Calculated properties

compound; symmetry; case; theory; remark; result
bare Mo(110) slab; -; "bis(ethylbenzene)molybdenum adsorbed on a full inhibitor layer of aniline (bound by aniline → C6H6N* + ½ H2; 2.6 per nm²), less one molecule per cell,, 1.54 nm² supercell"; optB88-vdW//r²SCAN+rVV10; "not checked against measurements; a structure isn't fully relaxed"; molecular adsorption energy (negative if bound) -1.26 eV
clean Si(001)-(2×1) surface; -; band of the symmetric N-H stretch of NH2 bonded to Si (one mode per cell) at the reacting site after the step NH3(g) → NH2* + H* (at the two atoms of one dimer (bare Si and bare Si)), cell area 2.4 nm²; GGA-PBEsol; the product may have lower forms; ⟨d⟩ of the stretching bonds 1.020 angstrom
4H-silicon carbide; -; hydrogen–titanium complex (H_i–Ti_Si), polytype 4H, total charge Q = +1, local symmetry Cs; r²SCAN; -; "hydrogen–carbon bond distance in the defect center 1.082 angstrom; net integrated spin magnetization 0 Bohr magnetons"
Al2O3 glass; -; reaction Al-O + HBr → Al-Br + H-O of one molecule with one Al-O bond, breaking one 1.88 Å bond, chosen for its low saddle-point energy, between an attacked Al with 5 O ligands and a leaving O linking 3 Al at 94° and 131° to the bond; PBE0-D3(BJ) on r²SCAN+rVV10 geometries; "the same calculation in r2SCAN+rVV10 missed its lab check on reaction energies; a learned potential made the glass; other bonds change too; the search is unsure in glasses with a metal; the molecule falls apart with no barrier; the attacked bond doesn't fully break"; ΔE_rxn (vs. free molecule + empty glass, negative = favourable) -0.35 eV
tetragonal (P42/nmc) ZrO2 with Sr on 3.12% of the cation sites and compensating vacancies on 1.56% of the O sites; -; clamped to the polar phase's (111) plane at +3% biaxial strain, in its own lowest orientation, one quasi-random Zr31SrO63 cell; r²SCAN+rVV10; the tetragonal cell is distorted, and is tetragonal only on average; "effective coordination number of strontium 6.6; average first-shell bond length of Sr 2.486 angstrom; effective coordination number of zirconium 6.4; average first-shell bond length of Zr 2.145 angstrom; effective coordination number of oxygen 3.3; average first-shell bond length of O 2.149 angstrom"
cubic gallium(III) arsenide; #216; intrinsic-type stacking fault on the (111) plane, p = 10×10²⁰ cm⁻³; PBEsol on r²SCAN geometries; not checked against measurements; planar fault energy 46.2 mJ/m²
cubic dititanium carbide; -; -; rev-vdW-DF2; -; "shortest C-C interatomic distance 3.037 angstrom; d_min(C-Ti) 2.100 angstrom; shortest Ti-Ti interatomic distance 2.900 angstrom"
orthorhombic lanthanum ditelluride; #28; r2SCAN-optimized geometry with lattice parameters b < a < c; PBEsol + Boltzmann transport with a constant mean free path; "not checked against measurements; without dispersion, so weakly bound layers or chains may lie too far apart"; "transverse orbital magnetoresistance Δρ/ρ at Bλ = 100 T nm (averaged over three axes) 4.8 %; transverse orbital magnetoresistance Δρ/ρ at Bλ = 1000 T nm (averaged over three axes) 110 %; ordinary (orbital) longitudinal magnetoresistance averaged over three axes at a field–mean-free-path product of 100 T nm 0.24 %; ordinary (orbital) longitudinal magnetoresistance averaged over three axes at a field–mean-free-path product of 1000 T nm 2.2 %"
dissociation of adsorbed N(CH3)3 into adsorbed CH3N(CH2)CH3 and H on Ir(111); -; -; harmonic transition-state theory on rev-vdW-DF2; this method missed its lab check on barriers; "log10 of the forward rate coefficient in s⁻¹ at 200 °C 5.9; log10 of the forward rate coefficient in s⁻¹ at 300 °C 7.1; log10 of the forward rate coefficient in s⁻¹ at 400 °C 7.9; log10(k_rev/s⁻¹) at 300 °C, per site at unit coverages 3.7; log10 of the reactive uptake coefficient per gas-surface collision at T = 300 °C 0.0"
Ru(0001) (clean surface); -; "C atom (in C8H8O2Ru; bonded to H, 2 C and Ru; one of 4 alike) of reacted tricarbonyl(1,3-cyclohexadiene)ruthenium (split into C8H8O2Ru (on Ru) and CO (on Ru)), adsorbed at an areal density of 0.99/nm²"; PBEsol ΔSCF on r²SCAN+rVV10 geometries; "its lab check passed, but had no case like this; other products may be lower; a charge-transfer final state, so the main line may lie higher"; C 1s XPS peak position on a Fermi-referenced binding-energy scale calibrated with one measured line 284.12 eV
F substituting for O in an orthorhombic Hf0.5Zr0.5O2 stack between TiN(111) electrodes with 5.6 nm⁻² excess O; -; 2.0 angstrom from the electrode's outer atomic plane at interface no. 1, bonding partners 2 Hf and 3 Ti, 6.3×10¹³ per square centimetre; HSE06; "one site in one model; the defect moves or rebonds away from this site; run without spin; not checked against measurements"; E_form (E_F = electrode Fermi level, μ referenced to molecular F2 and O2) 1.32 eV
reaction TiBr4(g) + 7/3 [AlI3]2(g) + 7/2 H2(g) → TiAl(s) + 1/6 AlBr3(g) + 7/2 AlBrI2(g) + 7 HI(g); -; -; r²SCAN+rVV10//rev-vdW-DF2; this method missed its lab check, putting depositions too far uphill; "reaction energy (electronic) 9.36 eV; reaction free energy at 200 °C with each gas at 1 bar 6.02 eV; reaction free energy at 300 °C with each gas at 1 bar 5.40 eV; reaction free energy at 400 °C with each gas at 1 bar 4.79 eV"